Relaxed structures from a DFT study of Si(CH3)(CHCH2) adsorbed on Al/Cu-terminated θ-CuAl2(101)

They can include metastable forms and reference structures, such as a clean host or a free molecule. Learned potentials proposed many of the starting structures, and made any amorphous part.

A slab (Al48C3Cu24H6Si), relaxed in rev-vdW-DF2 with the first 30 atoms held:
82
Lattice="12.0884 0 0 -3.0221 11.6434 0 0 0 22.5" pbc="T T F"
Al 3.979 2.763 6
Al 10.023 2.763 6
Al 0.957 6.644 6
Al 7.001 6.644 6
Al -2.065 10.525 6
Al 3.979 10.525 6
Cu 0 1.254 6.348
Cu 6.044 1.254 6.348
Cu 3.022 5.135 6.348
Cu 9.066 5.135 6.348
Cu 0 9.016 6.348
Cu 6.044 9.016 6.348
Al 0.957 3.626 6.696
Al 7.001 3.626 6.696
Al 3.979 7.507 6.696
Al 10.023 7.507 6.696
Al 0.957 11.388 6.696
Al 7.001 11.388 6.696
Al 2.065 1.235 7.896
Al 8.11 1.235 7.896
Al -0.957 5.116 7.896
Al 5.088 5.116 7.896
Al 2.065 8.997 7.896
Al 8.11 8.997 7.896
Cu 3.022 3.607 8.244
Cu 9.066 3.607 8.244
Cu 0 7.488 8.244
Cu 6.044 7.488 8.244
Cu 3.022 11.369 8.244
Cu 9.066 11.369 8.244
Al 5.07 2.085 8.587
Al 11.093 2.075 8.585
Al 2.075 5.984 8.597
Al 8.107 5.976 8.579
Al -0.966 9.838 8.606
Al 5.051 9.825 8.591
Al 0.95 3.574 9.729
Al 7.023 3.572 9.727
Al 7.013 11.316 9.721
Al 10.042 7.436 9.763
Al 4.024 7.467 9.792
Al 0.956 11.327 9.758
Cu 2.979 2.054 10.108
Cu 0.003 5.929 10.137
Cu 6.048 5.918 10.121
Cu 9.061 9.793 10.131
Cu 9.032 2.026 10.179
Cu 3.01 9.813 10.229
Al 7.043 0.444 10.436
Al 3.993 4.375 10.443
Al 0.965 0.496 10.501
Al 10.028 4.369 10.505
Al 0.985 8.286 10.576
Al 6.942 8.281 10.569
Al 11.097 1.989 11.63
Al 4.965 2.063 11.647
Al 2.02 5.806 11.638
Al 8.084 5.893 11.607
Al -0.935 9.816 11.687
Al 5.014 9.675 11.895
Cu 9.142 0.349 12.012
Cu 3.005 0.478 12.015
Cu 0.002 4.298 12.019
Cu 6.101 4.288 11.982
Cu 3.074 8.058 12.044
Cu 9.12 8.194 12.024
Al 7.63 2.455 12.294
Al 1.669 2.551 12.331
Al -1.351 6.389 12.327
Al 7.832 10.314 12.319
Al 2.131 11.059 12.338
Al 4.665 6.213 12.354
C 3.992 9.419 13.719
Si 7.736 0.475 13.845
C 3.357 10.811 13.909
H 3.227 8.63 13.952
H 4.815 9.168 14.419
H 2.792 10.906 14.858
H 9.339 1.43 15.523
C 8.484 0.741 15.559
H 5.802 11.423 15.977
H 7.725 1.155 16.242

A slab (Al48C3Cu24H6Si), relaxed in rev-vdW-DF2 with the first 30 atoms held:
82
Lattice="12.0884 0 0 -3.0221 11.6434 0 0 0 22.5" pbc="T T F"
Al 3.979 2.763 6
Al 10.023 2.763 6
Al 0.957 6.644 6
Al 7.001 6.644 6
Al -2.065 10.525 6
Al 3.979 10.525 6
Cu 0 1.254 6.348
Cu 6.044 1.254 6.348
Cu 3.022 5.135 6.348
Cu 9.066 5.135 6.348
Cu 0 9.016 6.348
Cu 6.044 9.016 6.348
Al 0.957 3.626 6.696
Al 7.001 3.626 6.696
Al 3.979 7.507 6.696
Al 10.023 7.507 6.696
Al 0.957 11.388 6.696
Al 7.001 11.388 6.696
Al 2.065 1.235 7.896
Al 8.11 1.235 7.896
Al -0.957 5.116 7.896
Al 5.088 5.116 7.896
Al 2.065 8.997 7.896
Al 8.11 8.997 7.896
Cu 3.022 3.607 8.244
Cu 9.066 3.607 8.244
Cu 0 7.488 8.244
Cu 6.044 7.488 8.244
Cu 3.022 11.369 8.244
Cu 9.066 11.369 8.244
Al 5.067 2.092 8.584
Al 11.07 2.075 8.584
Al 2.031 5.952 8.566
Al 8.102 5.973 8.583
Al 5.056 9.827 8.584
Al -0.906 9.868 8.647
Al 0.947 3.566 9.718
Al 7.014 3.592 9.738
Al 3.99 7.405 9.706
Al 10.037 7.455 9.747
Al 7.001 11.314 9.731
Al 1.016 11.372 9.848
Cu -0.021 5.922 10.14
Cu 6.041 5.923 10.137
Cu 3.039 9.791 10.145
Cu 9.093 9.811 10.13
Cu 8.996 2.029 10.177
Cu 3.01 2.051 10.169
Al 0.947 0.514 10.502
Al 6.868 0.578 10.459
Al 4.026 4.319 10.531
Al 9.987 4.385 10.507
Al 0.985 8.227 10.519
Al 7.021 8.273 10.511
Al 11.047 1.988 11.617
Al 2.025 5.807 11.62
Al 8.065 5.901 11.663
Al 5.036 9.689 11.692
Al -0.949 9.766 11.69
Al 4.953 2.018 11.899
Cu 9.04 0.344 12.002
Cu -0.053 4.319 12.013
Cu 6.093 4.323 12.029
Cu 3.065 8.092 11.955
Cu 9.109 8.206 12.024
Cu 2.937 0.449 12.07
Al 7.645 2.482 12.33
Al 1.589 2.588 12.286
Al -1.357 6.424 12.322
Al 4.706 6.369 12.332
Al 1.854 10.28 12.311
Al 7.822 10.338 12.307
Si 7.374 0.259 13.644
C 4.551 1.014 13.699
C 2.514 11.474 13.802
H 3.54 0.688 14.045
H 4.771 1.863 14.38
H 2.44 10.954 14.778
H 9.237 0.168 15.335
C 5.153 11.534 15.321
H 5.071 10.458 15.546
H 7.648 0.443 16.116

A slab (Al48C3Cu24H6Si), relaxed in rev-vdW-DF2 with the first 30 atoms held:
82
Lattice="12.0884 0 0 -3.0221 11.6434 0 0 0 22.5" pbc="T T F"
Al 3.979 2.763 6
Al 10.023 2.763 6
Al 0.957 6.644 6
Al 7.001 6.644 6
Al -2.065 10.525 6
Al 3.979 10.525 6
Cu 0 1.254 6.348
Cu 6.044 1.254 6.348
Cu 3.022 5.135 6.348
Cu 9.066 5.135 6.348
Cu 0 9.016 6.348
Cu 6.044 9.016 6.348
Al 0.957 3.626 6.696
Al 7.001 3.626 6.696
Al 3.979 7.507 6.696
Al 10.023 7.507 6.696
Al 0.957 11.388 6.696
Al 7.001 11.388 6.696
Al 2.065 1.235 7.896
Al 8.11 1.235 7.896
Al -0.957 5.116 7.896
Al 5.088 5.116 7.896
Al 2.065 8.997 7.896
Al 8.11 8.997 7.896
Cu 3.022 3.607 8.244
Cu 9.066 3.607 8.244
Cu 0 7.488 8.244
Cu 6.044 7.488 8.244
Cu 3.022 11.369 8.244
Cu 9.066 11.369 8.244
Al 5.04 2.057 8.578
Al 11.121 2.079 8.62
Al 2.072 5.975 8.599
Al 8.068 5.958 8.574
Al -0.983 9.842 8.572
Al 5.064 9.851 8.586
Al 7.011 3.541 9.687
Al 0.979 3.587 9.739
Al 10.009 7.454 9.73
Al 0.982 11.3 9.705
Al 4.005 7.474 9.767
Al 7.003 11.318 9.766
Cu 9.036 2.021 10.138
Cu -0.032 5.935 10.107
Cu 9.043 9.803 10.139
Cu 3.033 2.019 10.229
Cu 5.985 5.943 10.166
Cu 3.012 9.808 10.16
Al 0.931 0.501 10.516
Al 4.023 4.28 10.467
Al 10.008 4.385 10.474
Al 1.023 8.218 10.478
Al 6.977 8.274 10.507
Al 6.868 0.54 10.611
Al 8.099 5.933 11.569
Al -1.011 9.622 11.62
Al 5.039 9.782 11.631
Al 11.069 2.042 11.706
Al 1.955 5.814 11.654
Cu 2.999 0.22 11.907
Cu 6.225 4.313 11.916
Cu 9.091 0.426 12.035
Cu -0.068 4.341 11.976
Cu 3.08 8.129 12.033
Cu 9.057 8.192 12.03
Al 4.921 1.978 12.069
Al 7.758 2.506 12.314
Al 1.725 2.724 12.3
Al -1.34 6.448 12.329
Al 7.69 10.269 12.345
Al 4.516 6.167 12.4
Al 1.667 10.174 12.372
C 4.195 2.543 13.945
Si 5.115 4.173 13.923
C 2.67 2.458 14.058
H 2.373 1.462 14.437
H 4.691 1.923 14.718
H 2.237 3.2 14.755
H 6.832 5.308 15.357
C 6.104 4.497 15.499
H 6.643 3.586 15.804
H 5.422 4.776 16.319

A slab (Al48C3Cu24H6Si), relaxed in rev-vdW-DF2 with the first 30 atoms held:
82
Lattice="12.0884 0 0 -3.0221 11.6434 0 0 0 22.5" pbc="T T F"
Al 3.979 2.763 6
Al 10.023 2.763 6
Al 0.957 6.644 6
Al 7.001 6.644 6
Al -2.065 10.525 6
Al 3.979 10.525 6
Cu 0 1.254 6.348
Cu 6.044 1.254 6.348
Cu 3.022 5.135 6.348
Cu 9.066 5.135 6.348
Cu 0 9.016 6.348
Cu 6.044 9.016 6.348
Al 0.957 3.626 6.696
Al 7.001 3.626 6.696
Al 3.979 7.507 6.696
Al 10.023 7.507 6.696
Al 0.957 11.388 6.696
Al 7.001 11.388 6.696
Al 2.065 1.235 7.896
Al 8.11 1.235 7.896
Al -0.957 5.116 7.896
Al 5.088 5.116 7.896
Al 2.065 8.997 7.896
Al 8.11 8.997 7.896
Cu 3.022 3.607 8.244
Cu 9.066 3.607 8.244
Cu 0 7.488 8.244
Cu 6.044 7.488 8.244
Cu 3.022 11.369 8.244
Cu 9.066 11.369 8.244
Al 5.048 2.081 8.577
Al 11.125 2.081 8.603
Al 2.049 5.951 8.578
Al 8.083 5.959 8.584
Al -0.973 9.848 8.565
Al 5.053 9.835 8.594
Al 0.956 3.604 9.731
Al 7.007 3.563 9.732
Al 4.008 7.421 9.732
Al 10.025 7.445 9.749
Al 0.974 11.326 9.734
Al 7 11.319 9.751
Cu 9.057 2.034 10.132
Cu -0.032 5.919 10.122
Cu 6.033 5.909 10.137
Cu 9.031 9.806 10.135
Cu 2.97 2.064 10.189
Cu 3.006 9.792 10.174
Al 0.965 0.5 10.505
Al 7.026 0.47 10.506
Al 3.977 4.365 10.512
Al 9.997 4.394 10.481
Al 1.037 8.143 10.464
Al 6.995 8.247 10.507
Al 5.088 2.01 11.547
Al -1.002 9.683 11.498
Al 11.067 2.014 11.659
Al 1.989 5.804 11.684
Al 8.046 5.879 11.659
Al 5.037 9.742 11.66
Cu 3.103 0.391 11.958
Cu 9.086 0.419 12.027
Cu -0.067 4.337 11.993
Cu 6.078 4.287 12.022
Cu 3.096 8.077 11.985
Cu 9.074 8.188 12.023
Al 7.749 2.539 12.302
Al 1.633 2.641 12.324
Al -1.39 6.398 12.348
Al 1.61 10.005 12.3
Al 7.686 10.261 12.336
Al 4.696 6.322 12.352
C 2.466 0.615 14.014
H -1.398 11.555 14.023
Si 1.142 11.592 14.096
C 2.1 2.028 14.237
H 6.46 0.821 14.569
H 2.928 2.68 14.555
H 5.263 2.121 14.817
C 5.451 1.046 14.947
H 1.213 2.198 14.865
H 5.434 0.817 16.025

A slab (Al48C3Cu24H6Si), relaxed in rev-vdW-DF2 with the first 30 atoms held:
82
Lattice="12.0884 0 0 -3.0221 11.6434 0 0 0 22.5" pbc="T T F"
Al 3.979 2.763 6
Al 10.023 2.763 6
Al 0.957 6.644 6
Al 7.001 6.644 6
Al -2.065 10.525 6
Al 3.979 10.525 6
Cu 0 1.254 6.348
Cu 6.044 1.254 6.348
Cu 3.022 5.135 6.348
Cu 9.066 5.135 6.348
Cu 0 9.016 6.348
Cu 6.044 9.016 6.348
Al 0.957 3.626 6.696
Al 7.001 3.626 6.696
Al 3.979 7.507 6.696
Al 10.023 7.507 6.696
Al 0.957 11.388 6.696
Al 7.001 11.388 6.696
Al 2.065 1.235 7.896
Al 8.11 1.235 7.896
Al -0.957 5.116 7.896
Al 5.088 5.116 7.896
Al 2.065 8.997 7.896
Al 8.11 8.997 7.896
Cu 3.022 3.607 8.244
Cu 9.066 3.607 8.244
Cu 0 7.488 8.244
Cu 6.044 7.488 8.244
Cu 3.022 11.369 8.244
Cu 9.066 11.369 8.244
Al 5.054 2.072 8.585
Al 11.112 2.073 8.595
Al 2.066 5.983 8.59
Al 8.096 5.973 8.578
Al 5.053 9.824 8.6
Al -0.969 9.859 8.635
Al 6.996 3.535 9.714
Al 0.956 3.592 9.733
Al 4.024 7.443 9.777
Al 10.019 7.458 9.76
Al 6.983 11.346 9.759
Al 0.977 11.378 9.757
Cu 9.042 2.004 10.105
Cu 2.977 2.058 10.136
Cu 6.052 5.908 10.126
Cu -0.009 5.946 10.157
Cu 3.003 9.805 10.193
Cu 9.005 9.818 10.167
Al 0.875 0.536 10.499
Al 7.042 0.453 10.472
Al 4.032 4.327 10.459
Al 10.037 4.396 10.463
Al 0.99 8.268 10.553
Al 6.905 8.293 10.574
Al 2.038 5.777 11.615
Al 8.067 5.895 11.622
Al 11.007 1.998 11.723
Al -1.027 9.798 11.686
Al 4.972 2.006 11.799
Al 4.988 9.735 11.865
Cu 2.898 0.488 11.993
Cu 6.116 4.248 11.985
Cu -0.028 4.311 12.024
Cu 3.106 8.032 12.025
Cu 9.053 8.208 12.033
Cu 8.916 0.499 12.192
Al 8.104 2.889 12.228
Al 1.628 2.574 12.349
Al -1.364 6.434 12.335
Al 7.677 10.372 12.324
Al 1.639 10.511 12.271
Al 4.669 6.165 12.358
Si 6.757 0.736 13.348
C 3.945 9.459 13.66
C 2.996 10.652 13.729
H 3.426 8.531 14.003
H 4.817 9.511 14.344
H 2.504 10.767 14.714
C 6.602 1.643 15.026
H 6.849 2.71 14.961
H 5.577 1.539 15.415
H 7.292 1.159 15.738
